r2SCAN on HSE06 geometries gives a Tc-on-Ga substitution in GaN (gallium nitride) (charge +1, spin 1/2, about Cs symmetry, nucleus: Ga with 4 N at 1.92 to 2.01 Å, 3.12 Å from the atom with the most spin) (remark: the isotropic part lacks core polarization; in a test radical the isotropic part was over 25% off the all-electron value) an isotropic hyperfine parameter a(⁶⁹Ga) of 99.1 MHz and a dipolar hyperfine coupling T(⁶⁹Ga) (A∥ = A_iso + 2T) of 6.81 MHz.
DD-PBE0 on HSE06 geometries gives C at an interstitial site in monoclinic gallium oxide (charge +1, spin 1/2, about C1 symmetry, nucleus: Ga with 6 O at 1.93 to 2.08 Å, 3.2 Å from the atom with the most spin) (remark: this charge is never the stable one; the isotropic part lacks core polarization) an isotropic hyperfine parameter a(⁶⁹Ga) of 133 MHz and a dipolar hyperfine coupling T(⁶⁹Ga) (A∥ = A_iso + 2T) of 4.73 MHz.
r2SCAN on HSE06 geometries gives a complex of an As-on-Ga antisite and the Ga vacancy in GaAs (gallium arsenide) (charge -2, spin 1/2, about Cs symmetry, nucleus: Ga with 4 As at 2.45 to 2.46 Å, 10.23 Å from the atom with the most spin, mean of 2 alike) (remark: the isotropic part lacks core polarization; in a test radical the isotropic part was over 25% off the all-electron value) an isotropic hyperfine parameter a(⁶⁹Ga) of 53.5 MHz and a dipolar hyperfine coupling T(⁶⁹Ga) (A∥ = A_iso + 2T) of 1.47 MHz.